Computed values

Calculations on the gas-phase oxidative insertion of Ru(tmm)(CO)2 into N2H4 to form Ru(NH2)2(tmm)(CO)2 (tmm: trimethylenemethane) with ωB97X-D3(BJ) (remark: a species has a lower, rearranged form; the path may end in a higher isomer of the product) yield a d(N–N) of the cleaved bond in the product of 3.85 angstrom.

With r²SCAN molecular dynamics, we obtain for the recoil ejection of AlF from the surface of rearranged form of amorphous Al2O3 with F, then modified (O replaced by 2 F: 5.4 per nm²) (kick along the outward normal to the group AlF as a whole with ligands that it shared with its neighbours, which has 1 Al-O, 3 Al-F and 1 F-Al bonds to the surface and whose Al lies 2.14 Å below the highest atom, 1.11 nm² cell at 0 K, one trajectory after a recoil of 13.33 eV) (remark: a learned potential made the glass) a ΔPE at 7.3 fs of 1.96 eV, a ΔPE at 14.97 fs of 3.84 eV, a ΔPE at 24.33 fs of 5.43 eV, a ΔPE at 35.51 fs of 6.56 eV, a ΔPE at 50.03 fs of 7.23 eV and a ΔPE at 70.38 fs of 7.54 eV.

Calculations on SiH2I2* → SiHI2* + H* on Si-terminated C54-TiSi2(111) with 15.4 F/nm² preadsorbed (1.36 nm² cell) with rev-vdW-DF2 (remark: this method missed its lab check on clean surfaces' barriers; the layer has a lower arrangement that the search missed; the surface itself rearranges; counts from the reactant's rearranged layer; the top may be too high, as its layer is in a higher form than the reactant's; may include a further rebuilding of the surface) yield an apparent activation energy relative to the gas-phase reactant of 0.77 eV.

With r²SCAN with semicore states, we obtain for an In atom (bonded to 6 O at 2.09 to 2.24 Å) in amorphous In-Ga-Zn-O (In:Ga:Zn = 2:1:3) (defect-free, quenched sample 4) (remark: such values missed their lab check, which had only other elements; a learned potential made the glass) an indium-115 quadrupolar coupling C_Q of -164 MHz.

Calculations on the gas-phase dissociation P(NMe2)⁺ → P + NMe2⁺ (rearranged) with ωB97M-V//ωB97X-D3(BJ) (remark: not checked against measurements) yield a D(0 K) of 1.88 eV.

With B3LYP-D4/C-PCM, we obtain for the first transition state in the aqueous cleavage of the Si-O bond of Si(C6H5)(OH)2-OSiH3 (a cluster model of a low-k film or a silane's monolayer) by H3PO4 (3 further explicit waters, etchant at 1 mol/L, associative path; at this point: Si-O forms) a Si(central)–O(leaving) bond length of 1.676 angstrom, an absolute value of the imaginary frequency of 75 1/cm, a length of the partially formed Si-O bond of 2.320 angstrom and a ∠(forming bond, bond to LG) of 174 degrees.

With RPBE on rescaled r²SCAN geometries, we obtain for one additional C atom incorporated in an amorphous Ti42C17N41 matrix (in one cell, at the highest saddle of the easiest endless path, with nearby atoms N 1.37, Ti 2.12, Ti 2.16, Ti 2.68 Å away, without zero-point energy) (remark: not checked against measurements; a most stable site has a host atom moved to another place, and a lower one may have been missed; one hop may have a higher saddle; an unconverged hop may be higher; exchange with the host's own atoms wasn't searched, and may be easier; for H in metallic glasses such barriers are mostly above the measured ones; a learned potential made the glass) an E_a for diffusion of 2.42 eV.

Calculations on Os at the Zn position in ZnO (charge +3, spin 1/2, about Cs symmetry, nucleus: O with 3 Zn at 1.97 to 2.00 Å and 1 Os at 2.07 Å, 2.07 Å from the atom with the most spin) with r²SCAN on HSE06 geometries (remark: in a test radical the isotropic part was over 25% off the all-electron value) yield an a_iso(¹⁷O) of -0.33 MHz and an anisotropic ¹⁷O hyperfine coupling constant b (A∥ = a + 2b) of -2.37 MHz.

With r²SCAN on HSE06 geometries, we obtain for Sn at the Ga position next to F in an interstitial position in GaN (charge +1, spin 1/2, about C1 symmetry, nucleus: Ga with 4 N at 1.95 to 1.96 Å, 2.68 Å from the atom with the most spin) a nuclear quadrupole coupling constant (NQCC) of gallium-69 of -2.89 MHz and a ∫(ρ↑ − ρ↓) dV over the atom's Voronoi cell of -0.003 electrons.

Calculations on a supported Pd_6 cluster on 1L HfS2 (1T polytype) (unreacted with the surface) with HSE06+D3(BJ)//r²SCAN+rVV10 (remark: the same calculation in r2SCAN+rVV10 missed its lab check; a larger cell may hold a lower, longer shape) yield an energy difference between heaped or upright and flat-lying structures (former minus latter) of 0.17 eV.

Calculations on the reaction Al(en)* + 3 F* → Al vacancy + AlF3(en)(g) (en = ethylenediamine) at a top Al atom (originally bonded to 6 F) on α-AlF3(01-12), six-coordinated site (1.92 nm² cell) with ωB97M-V//r²SCAN+rVV10 (remark: not checked against measurements) yield an E_des of the etch product of 7.33 eV.

Calculations on Si at the Hf position next to the O self-interstitial in ferroelectric orthorhombic HfO2 (charge -1, spin 1/2, about C1 symmetry, nucleus: Hf with 8 O at 2.12 to 2.44 Å, 2.26 Å from the atom with the most spin) with r²SCAN on HSE06 geometries (remark: this charge is never the stable one; the electron may be partly the host's own; the isotropic part lacks core polarization) yield a Hf-177 isotropic HFCC of -16.0 MHz and a ¹⁷⁷Hf anisotropic hyperfine parameter b (A∥ = a + 2b) of -0.85 MHz.

Calculations on a C atom (in C5H2F6O2; bonded to 3 F and C; C-F 1.34 Å, C-C 1.52 Å) of reacted hexafluoroacetylacetone (enol) (inserted into a surface Si-Si bond) on Si(100)-(2×1):F with F–Si–Si–F dimers (coverage 0.85 per nm²) with r²SCAN+rVV10 (remark: other products may be lower) yield a height above the topmost non-hydrogen atom of the adsorbate-free surface of 2.7 angstrom.

Calculations on Co in an interstitial position in tetragonal GeO2 with HSE06 (remark: a lower state may be missing; this method missed its lab check on levels) yield a PL FWHM (300 K, electron capture, initial charge +3) of 0.79 eV.

With PBEsol ΔSCF on r²SCAN+rVV10 geometries, we obtain for a C atom (bonded to 3 H and Si; one of 2 alike) of intact adsorbed SiMe2(NMe2)2 on bare InP(110) surface (coverage 0.68 per nm²) (remark: its lab check passed, but had no case like this) a binding energy E_b of the carbon 1s level with respect to the vacuum level of the surface without adsorbates (calibrated to one measured line) of 289.48 eV.

Calculations on Si in an interstitial position in trigonal YOF with r²SCAN (remark: this charge state isn't settled) yield a r_min(Si–O), charge state q = -4 of 1.77 angstrom.

Calculations on a Zn atom (neighbours O at 1.87, 1.89 and 1.94 Å; nearest metal Ga at 2.65 Å; 2.23 Å from the defect) at an O vacancy (charge +2; the missing O was bonded to 1 In and 2 Zn; nearest metals Zn at 1.9 Å, Zn at 2.2 Å, Zn at 2.6 Å, In at 3.0 Å and In at 3.4 Å) in amorphous In-Ga-Zn-O (In:Ga:Zn = 1:1:4) with r²SCAN (remark: not checked against measurements; a learned potential made the glass; without the cell's charged background, about 0.2 eV higher per unit of positive charge; with the core hole its sign may differ) yield an initial-state Zn 1s core-level shift (CLS) from the mean Zn binding energy in the defect-free film of 1.02 eV and a defect-induced initial-state shift in the Zn 1s binding energy of the same atom of 0.86 eV.

With r²SCAN, we obtain for a Ga atom (with a share of the trapped electrons; neighbours O at 1.86, 1.94 and 2.00 Å; nearest metal Zn at 2.47 Å; 1.85 Å from the defect) at an O vacancy (charge 0; the missing O was bonded to 2 Ga and 1 Zn; nearest metals Zn at 1.5 Å, Ga at 1.8 Å, Ga at 2.1 Å, Zn at 3.1 Å and Zn at 3.3 Å) in amorphous In-Ga-Zn-O (In:Ga:Zn = 1:1:2) (remark: not checked against measurements; a learned potential made the glass; includes a lasting rearrangement of the glass; with the core hole its sign may differ) an initial-state Ga 1s core-level shift (CLS) from the mean Ga binding energy in the defect-free film of 0.11 eV and a defect-induced initial-state shift in the Ga 1s binding energy of the same atom of -0.26 eV.

Calculations on Al at the Mo(110)/TaN(0001) coincidence interface with N-terminated WC-type TaN (one solute atom per 1.05 nm², matched at 15:14 surface cells, rotated by 0.4°, TaN strained by 1.4% and -0.7%) with PBEsol (remark: the same calculation in r2SCAN missed its lab check; an idealized interface, with no sites tried inside the TaN; the fracture surfaces are metastable) yield a change in ideal work of separation per segregant atom, Rice-Wang thermodynamic model, segregant on the Mo fracture surface (negative if embrittling) of -0.95 eV.

Calculations on Cd diffusing interstitially in VN [#187] with r²SCAN yield a QTAIM (Bader) net atomic charge of Cd at the saddle point of 0.78 e, a Cd magnetic moment at the saddle point of 0.01 μ_B, a saddle-point relaxation volume of 27.4 Å^3, a minimum Cd-N distance at the transition state of 1.94 angstrom and a minimum Cd-V distance at the transition state of 2.20 angstrom.

Calculations on a shorted capacitor of polar (Pca21) HfO2 (001) between Mo(110) electrodes (8 cation planes thick, bcc Mo strained to fit the film, abrupt single-domain model, polarization counted from cubic fluorite, with 1/2 O removed and 1/2 N added for each outermost cation at its top interface, polarized toward the top interface) with LDA on r²SCAN+rVV10 geometries (remark: not checked against measurements) yield a normal component of the electric field within the film (negative if directed against the polarisation) of -1.3 MV/cm.

Calculations on the aqueous SiF3-OSiF3 + HF reaction (Si–O cleavage, SiO2 cluster model) (3 further explicit waters, etchant at 1 mol/L, associative path) with LC-ωPBE-D3(BJ)/SMD//B3LYP-D4 (remark: this method missed its lab check) yield a G_rel of the product complex (25 °C, reference: infinitely separated reactants) of -7.1 kJ mol⁻¹.

With r²SCAN, we obtain for ZrO2 [#137] (tetragonal structure, in tension along [110], other stresses relaxed) (remark: past the first instability in r2SCAN) a strain energy at 5% tensile strain of 36.0 meV atom⁻¹, a strain energy at 7.5% tensile strain of 78.6 meV atom⁻¹, a strain energy at 10% tensile strain of 136.0 meV atom⁻¹, a strain energy at 12.5% tensile strain of 206.5 meV atom⁻¹, a strain energy at 15% tensile strain of 289.3 meV atom⁻¹ and a strain energy at 17.5% tensile strain of 383.3 meV atom⁻¹.

Calculations on the reaction NiCl2* → NiCl* + Cl* on Ni/Si-terminated NiSi(111) precovered with 5.2 I per nm² (1.16 nm² cell) with rev-vdW-DF2 (remark: this method missed its lab check on clean surfaces' barriers; the layer rearranges into a higher form than its reference, and a lower one may exist; it may split as it lands; the barrier may be too high, as the path starts above the reactants' lowest state; the saddle has no imaginary mode on a rigid slab; the saddle is mainly another motion than the bond's breaking) yield a forward barrier E_a,fwd, referenced to the adsorbed reactant of 0.47 eV.

With dielectric-dependent range-separated hybrid r²SCAN, we obtain for an adatom of Zr on free-standing monolayer ZrNCl (β) (remark: a further charge may be stable) a favored charge state with the Fermi energy at the gap centre of 2 e, a largest stable q (signed) of 2 e and a lowest stable charge state of 0.00 e.

Calculations on Be at the B position next to H in an interstitial position in c-BN (charge 0, atom: N with 1 H at 1.02 Å and 3 B at 1.56 to 1.57 Å, 1.0 Å from the defect) with r²SCAN ΔSCF (remark: such values missed their lab check) yield a N 1s core-level shift (CLS) referenced to the ideal bulk crystal of 0.78 eV, a N 1s initial-state CLS vs. defect-free bulk of 0.74 eV and a final-state term of the N 1s CLS (referenced to the defect-free bulk) of 0.04 eV.

With r²SCAN on HSE06 geometries, we obtain for Hf at the Al position next to O at the N position in AlN (charge +1, spin 1/2, about C1 symmetry, nucleus: N with 4 Al at 1.88 to 1.90 Å, 3.61 Å from the atom with the most spin) (remark: in a test radical the isotropic part was over 25% off the all-electron value) a ¹⁴N Fermi contact hyperfine constant of 27.5 MHz and a dipolar hyperfine coupling T of ¹⁴N (A∥ = A_iso + 2T) of 2.18 MHz.

With harmonic transition-state theory on r²SCAN+rVV10//rev-vdW-DF2, we obtain for the reaction Rh(MeCp)(chd)* → Rh(MeCp)* + chd* on Rh(211) precovered with 11.2 H per nm² (1.78 nm² cell, chd: 1,3-cyclohexadiene) (remark: the same calculation in rev-vdW-DF2 missed its lab check on clean surfaces' barriers; an adsorbate's ring lies on the surface, and has nearly left its metal; DFT didn't follow the whole path; an earlier saddle may be higher; the slab's lower magnetic state isn't used; may be too fast, as any rise to the separated fragments isn't counted) a log10(k_1/s⁻¹), forward step, T = 200 °C of 3.4, a log10(k_1/s⁻¹), forward step, T = 300 °C of 4.9 and a log10(k_1/s⁻¹), forward step, T = 400 °C of 6.1.

Calculations on CH3N(CH)CH(ads) on RuAl(110) with Al/Ru termination with RPBE//rev-vdW-DF2 (remark: the same calculation in rev-vdW-DF2 missed its lab check) yield a ΔE_f (vs. CH4(g), NH3(g), H2(g)) of 4.33 eV.

With optB88-vdW//rev-vdW-DF2, we obtain for the reaction Hf(cyclo[CCHCHCHCH])Cl3* → HfCl3* + cyclo[CCHCHCHCH]* on Si-terminated HfSi(210) (axes b < c < a) (remark: this method puts whole depositions too far uphill; an adsorbate's ring lies on the surface, and has nearly left its metal) an energy of reaction with all species adsorbed separately of -0.08 eV.

Calculations on Au at the Ga position in GaAs (charge +1, spin 3/2, about C3v symmetry, nucleus: As with 4 Ga at 2.45 to 2.46 Å, 6.21 Å from the atom with the most spin, mean of 3 alike) with HSE06 (remark: the ground state is unsure; rough, as it's sensitive to the k-mesh) yield a C_Q(⁷⁵As) of 18.2 MHz and an asymmetry parameter of the electric-field-gradient (EFG) tensor of 0.05.

With HSE06 ΔSCF on HSE06+D3(BJ) geometries, we obtain for an O atom (bonded to 2 H at 1.00 to 1.01 Å and 1 Al at 1.99 Å; 2.3 Å from the defect's centre; 1.0 Å into the amorphous Al2O3 from the interface) at an O dangling bond (backed by one Al) (charge -1; 1.4 Å into the amorphous Al2O3 from the interface) in a stack of amorphous Al2O3 on monolayer WSe2 (remark: atoms' shifts narrowly missed their lab check; one small model of the interface; includes a wider rearrangement of the stack; a bond of the stack has broken) an O 1s core-level shift with respect to the mean binding energy in the interior of a-Al2O3 without the defect of 0.52 eV.